DFT results

| Formula | Symmetry | System | Method | Result |
|---|---|---|---|---|
| cubic K(PF<sub>6</sub>)Kr<sub>2</sub> | Fm-3m | - | r²SCAN | net magnetic moment μ 0.0 μ_B/atom |
| tetragonal TiW<sub>4</sub>As<sub>4</sub> | I4/m | (100) surface | r²SCAN | work function φ 4.7 eV |
| rhombohedral Fe<sub>15</sub>Ge<sub>13</sub> | R-3m | - | r²SCAN | atomic volume 14 Å³/atom |
| Ge3SiO8 | P21/c | - | r²SCAN | ΔE<sub>f</sub> -2.1 eV/atom |
| trigonal CdI | P-3m1 | - | r2SCAN+rVV10 | atomic volume 37 Å³/atom |
| orthorhombic BaYb<sub>3</sub>Si<sub>5</sub> | Cmcm | - | r2SCAN+rVV10 | ΔE<sub>f</sub> -0.6 eV/atom |
| H\|Si2\|CH3 at +0.7% strain with 12×10¹² holes per cm² | - | - | r²SCAN | V<sub>G</sub> -1.40 V; capacitance-equivalent SiO₂ thickness 1.73 nm |
| HfO2: the (−111) surface of monoclinic HfO2 with 2 F, 2 N, 1 O and 1 H added, structure 11a48f | - | - | r²SCAN | total energy change from the initial state -0.94 eV |
| tetragonal ZrGeTe | I4/mmm | (001) surface | r2SCAN+rVV10 | surface energy per unit area 0.3 J m⁻² |
| cubic caesium aluminate | Fd-3m | - | r²SCAN | E<sub>ST</sub> (hole) 0.36 eV; depth of the in-gap state of the self-trapped hole 1.05 eV |
| rhombohedral MgPtF<sub>6</sub> | R-3 | - | r²SCAN | net magnetic moment μ 0.0 μ_B/atom |
| hexagonal YPtP | P-6m2 | (0001) surface | r²SCAN | work function φ 2.3 eV |